Ni2CrO2(BO3) ludwigite
functional: r2SCAN+U
mean atomic volume: 9.3 A^3/atom

NbWB (No. 63)
functional: DFT-PBEsol
mean atomic volume: 12.7 A^3/atom

YPt2Si(101) slab (No. 62)
functional: DFT-r2SCAN
work function φ: 3.05 eV

Fe3Ni13 (No. 123)
functional: Meep, on r2SCAN
contrast for dense lines and spaces on the mask: 94.9 %
mask's best-focus shift between two pitches: 9.0 nm

MnVO4 (No. 63), temperature: 300
functional: r2SCAN+U
relative weight of four-phonon processes in the scattering of heat-conducting phonons at room temperature (r2SCAN+U Boltzmann transport): 4.0 %
MFP above which phonons contribute half of κL at room temperature from the Boltzmann transport equation with r²SCAN+U: 16.5 nm

Ca4RuO6(11-20) slab (No. 167)
functional: DFT-r2SCAN
surface energy σ: 0.99 J/m2

monoclinic VO2 (No. 14)
functional: Meep, on r2SCAN+U with the gap of HSE06
wire-grid polarisation extinction ratio for 193 nm light: 26.6 dB
transmission of the wire grid at 193 nm: 28 %

double perovskite Ba2ScSbO6, temperature: 300
functional: DFT-HSE06
maximum directional lattice thermal conductivity κ_lat at room temperature (BTE with HSE06 force constants): 8.32 W m-1 K-1
isotropic average of κl at room temperature in the absence of isotopic disorder (HSE06 Boltzmann transport calculation): 8.36 W m-1 K-1
HSE06-BTE ratio of four-phonon to total scattering for heat-conducting modes at room temperature: 7.8 %
phonon mean-free-path at a normalised accumulated thermal conductivity of 0.5 at room temperature (Peierls–Boltzmann equation, HSE06): 51.0 nm
κph(300 K) along a from HSE06 Boltzmann transport calculations: 8.32 W m-1 K-1
lattice thermal conductivity along the b axis at room temperature from the Boltzmann transport equation with HSE06: 8.32 W m-1 K-1